Calculations on As substitutional at the S site of freestanding single-layer 2H-WS2 with HSE06 hybrid DFT (remark: such sites, shapes and spins missed their lab check) yield a nearest-neighbour As–W distance in charge state -1 of 2.55 Å and a Bader (QTAIM) charge of the As atom, q = -1 of -0.35 e.